Simulation summary

a single Ga adatom on Pt(100) was studied in transition-state theory on PBEsol with r2SCAN+rVV10's prefactor (remark: the same calculation in r2SCAN+rVV10 missed its lab check on barriers), where its adatom hop rate per path along the easy diffusion direction at 25 °C equals 6.3e-05 s⁻¹, its adatom hop rate per path along the easy diffusion direction at 100 °C equals 0.16 s⁻¹, its adatom hop rate per path along the easy diffusion direction at 250 °C equals 1300 s⁻¹ and its adatom hop rate per path along the easy diffusion direction at 400 °C equals 180000 s⁻¹.
a single Cl adatom on 1L-MoSe2 was studied in transition-state theory on rev-vdW-DF2 with r2SCAN+rVV10's prefactor (remark: the same calculation in r2SCAN+rVV10 missed its lab check on barriers; only a scale, as the barrier is under 3 kT), where its adatom hop rate per path along the easy diffusion direction at 250 °C equals 5.9e+10 s⁻¹ and its adatom hop rate per path along the easy diffusion direction at 400 °C equals 1.1e+11 s⁻¹.
an isolated Na adatom on a 1T-ZrS2 monolayer was studied in transition-state theory on r2SCAN+rVV10 (remark: this method missed its lab check on barriers; may depend on the cell and k-mesh; only a scale, as the barrier is under 3 kT), where its adatom hop rate per path along the easy diffusion direction at 400 °C equals 2.4e+11 s⁻¹.
Within transition-state theory on RPBE with r2SCAN+rVV10's prefactor, an isolated titanium adatom on the (111) surface of silver subjected to 1.5% tensile biaxial strain (remark: not checked against measurements; only a scale, as the barrier is under 3 kT) is found to have an adatom hop rate per path along the easy diffusion direction at 25 °C of 9.5e+11 s⁻¹, an adatom hop rate per path along the easy diffusion direction at 100 °C of 1.1e+12 s⁻¹, an adatom hop rate per path along the easy diffusion direction at 250 °C of 1.2e+12 s⁻¹ and an adatom hop rate per path along the easy diffusion direction at 400 °C of 1.3e+12 s⁻¹.
isolated W(ads) on biaxially strained Al(111) (ε = −1.5%, compressive) was studied in transition-state theory on RPBE (remark: not checked against measurements; the adatom is metastable, as it's lower once it enters or rearranges the surface; the prefactor is assumed, and may be tenfold off; only a scale, as the barrier is under 3 kT), where its adatom hop rate per path along the easy diffusion direction at 100 °C equals 4.7e+11 s⁻¹, its adatom hop rate per path along the easy diffusion direction at 250 °C equals 1.5e+12 s⁻¹ and its adatom hop rate per path along the easy diffusion direction at 400 °C equals 3e+12 s⁻¹.
Al/Cu(110) (single adatom) was studied in transition-state theory on r2SCAN+rVV10 (remark: this method missed its lab check on barriers), where its adatom hop rate per path along the easy diffusion direction at 25 °C equals 4.8e+08 s⁻¹, its adatom hop rate per path along the easy diffusion direction at 100 °C equals 2.9e+09 s⁻¹, its adatom hop rate per path along the easy diffusion direction at 250 °C equals 2.2e+10 s⁻¹ and its adatom hop rate per path along the easy diffusion direction at 400 °C equals 6.9e+10 s⁻¹.
Within transition-state theory on PBEsol with r2SCAN+rVV10's prefactor, an isolated Ir adatom on a monolayer of Cu grown pseudomorphically on Ir(111) (remark: not checked against measurements; it's partly embedded in the top layer; the added element's arrangement is assumed) is found to have an adatom hop rate per path along the easy diffusion direction at 25 °C of 4.5 s⁻¹, an adatom hop rate per path along the easy diffusion direction at 100 °C of 1200 s⁻¹, an adatom hop rate per path along the easy diffusion direction at 250 °C of 750000 s⁻¹ and an adatom hop rate per path along the easy diffusion direction at 400 °C of 2.6e+07 s⁻¹.